Simulation summary

- CuAl2(001) (space group I4/mcm, #140), outer planes as cut: Al4/Cu2/Al4/Cu2 at depths of 0.0/1.2/2.4/3.7 Å, axes: 6.0 × 6.0 × 4.9 Å: rev-vdW-DF2 (remark: not checked against measurements) E_vac − E_F 4.06 eV
- substitutional Si on the Ni site 1.6 Å beneath the Ni/Si-terminated (010) surface of NiSi, lattice parameters b < a < c: r²SCAN+rVV10 on rescaled rev-vdW-DF2 geometries (remark: the same calculation in rev-vdW-DF2 missed its lab check on pure metals; metastable, as a structure with a displaced host atom lies lower) substitution energy ΔE_sub (Si source: solid Si, Ni sink: bulk ferromagnetic Ni) 1.96 eV, energy of the impurity at this site relative to the same kind of site 5.0 Å deep (negative means more stable here) -0.76 eV
- m-HfO2, Ta_{i}, charge +2, spin 1/2, about C1 symmetry, nucleus: O with 4 Hf at 2.13 to 2.25 Å, 3.37 Å from the atom with the most spin: r²SCAN on HSE06 geometries (remark: in a test radical the isotropic part was over 25% off the all-electron value) isotropic part of the ¹⁷O hyperfine tensor -13.0 MHz, electron–nuclear dipolar coupling constant T for ¹⁷O (A∥ = A_iso + 2T) -2.86 MHz
- gas-phase ion-pair dissociation e⁻ + ZrH2F → ZrHF⁺ + H⁻ + e⁻: r²SCAN-D4//ωB97X-D3(BJ) (remark: not checked against measurements) thermochemical onset at 0 K 9.50 eV
- the gas-phase dissociative electron attachment e⁻ + HNEt2 → CH3CH2NHCH2CH2 + H⁻, parent molecule: diethylamine: r²SCAN-D4//ωB97X-D3(BJ) (remark: not checked against measurements) thermochemical onset at 0 K 3.40 eV
- CO adsorbed on Ir(211): r²SCAN+rVV10//rev-vdW-DF2 (remark: the same calculation in rev-vdW-DF2 missed its lab check on binding energies) harmonic-oscillator adsorption free energy at 10 Pa, 200 °C -1.56 eV, harmonic-oscillator adsorption free energy at 10 Pa, 300 °C -1.34 eV, harmonic-oscillator adsorption free energy at 10 Pa, 400 °C -1.11 eV
- orthorhombic Pca2₁ Hf0.5Zr0.5O2, ε = -1% (biaxial), (111) film, Hf16Zr16O64 SQS supercell, uniform P reversal, oxygen moving across the cation planes via a Pbcm structure: GGA-PBEsol (remark: the same calculation in r2SCAN+rVV10 missed its lab check; real films switch at far lower fields) forward intrinsic coercive field (maximum-slope estimate from the switching path) 15.9 MV/cm, intrinsic coercive field from the maximum slope of the switching path, backward 15.9 MV/cm
- amorphous In-Zn oxide (In:Zn = 1:1), O atom (bonded to 1 In and 3 Zn; 3.49 Å from the defect) at interstitial H (charge +1; as a hydroxyl; nearest metals Zn at 2.5 Å, In at 2.6 Å, In at 2.6 Å, Zn at 2.6 Å and Zn at 2.9 Å): LAK on r²SCAN geometries (remark: such values missed their lab check; a learned potential made the glass; includes a lasting rearrangement of the glass) ¹⁷O QCC (C_Q) 3.18 MHz